First-principles data

compound & system & method & remark & result \\
\hline
aqueous-phase Si–O bond scission in the SiO2 model cluster Si(OH)3-OSi(OH)3 by H2O with the assistance of F⁻ & 3 further explicit waters, etchant at 1 mol/L, associative path & r2SCAN-D4/SMD//B3LYP-D4 & this method missed its lab check; the change with temperature is unreliable & log10 of the Eyring rate constant per bond (s⁻¹) at 80 °C and 1 M etchant 2.9 \\
combined attack of HF and H3O⁺ in water that cleaves the Zr–N bond of the oxidized zirconium nitride surface model Zr(OH)3-NHZr(OH)3 & 3 further explicit waters, etchant at 1 mol/L, its parts already together, a path on which the metal first binds the new group & LC-ωPBE-D3(BJ)/SMD//B3LYP-D4 & this method missed its lab check; the change with temperature is unreliable; rough, as its top isn't a saddle; the metal has fewer neighbors than in many solids, so may react far more easily than its film; the metal may hold too few waters; ωB97M-V's barriers on metals are below measured ones; forms with a further bridge, which can be much lower, were left out & log10 of the pseudo-first-order Eyring rate constant per bond in s⁻¹ at 80 °C and 1 mol/L preassociated etchant 4.2 \\
Ge-Ge bond cleavage by F⁻ in the germanium cluster model GeH2(GeH3)-GeH3 in water & 3 further explicit waters, etchant at 1 mol/L, direct path with no adduct & PBE0-D3(BJ)/SMD//B3LYP-D4 & this method missed its lab check; the change with temperature is unreliable; ωB97M-V's barriers for Ge and SiGe are far above those from measured etch rates & log10 of the Eyring rate constant per bond (s⁻¹) at 80 °C and 1 M etchant -12.6 \\
the aqueous cleavage of the Si-Cl bond of Si(OSiH3)(OH)2-Cl (a cluster model of SiO2 with leftover Cl) by water (helped by HF) & 3 further explicit waters, etchant at 1 mol/L, associative path & ωB97M-V/C-PCM//B3LYP-D4 & this method missed its lab check; the change with temperature is unreliable & log10 of the Eyring rate constant per bond (s⁻¹) at 80 °C and 1 M etchant 3.6 \\
the aqueous cleavage of the Ge-Si bond of GeF3-SiH3 (a cluster model of SiGe) by F⁻ & 3 further explicit waters, etchant at 1 mol/L, associative path & PBE0-D3(BJ)/SMD//B3LYP-D4 & this method missed its lab check; the change with temperature is unreliable; ωB97M-V's barriers for Ge and SiGe are far above those from measured etch rates & log10 of the Eyring rate constant per bond (s⁻¹) at 80 °C and 1 M etchant -9.6 \\
the aqueous cleavage of the B-F bond of [BF3-F]⁻ by acid hydrolysis with H3O⁺ & 3 further explicit waters, etchant at 1 mol/L, direct path with no adduct & LC-ωPBE-D3(BJ)/SMD//B3LYP-D4 & this method missed its lab check; the change with temperature is unreliable & log10 of the Eyring rate constant per bond (s⁻¹) at 80 °C and 1 M etchant -8.2; log10 of the Eyring rate constant per bond (s⁻¹) at 160 °C and 1 M etchant -5.5 \\
reaction of liquid water with Ge(SiH3)F2-H (a cluster model of SiGe) that breaks the Ge-H bond & 3 further explicit waters, in pure water, associative path & ωB97M-V/C-PCM//B3LYP-D4 & this method missed its lab check; the change with temperature is unreliable; ωB97M-V's barriers for Ge and SiGe are far above those from measured etch rates & log10(k_Eyring/s⁻¹) per bond at 80 °C in pure water -6.0; log10(k_Eyring/s⁻¹) per bond at 160 °C in pure water -3.9 \\
aqueous-phase H2O2 oxidation of the SiH2(OH)-SiH2F cluster model of Si at its Si-Si bond & 3 further explicit waters, etchant at 1 mol/L, multistep oxidation & ωB97M-V/C-PCM//B3LYP-D4 & this method missed its lab check; the change with temperature is unreliable & log10 of the Eyring rate constant per bond (s⁻¹) at 80 °C and 1 M etchant 0.6 \\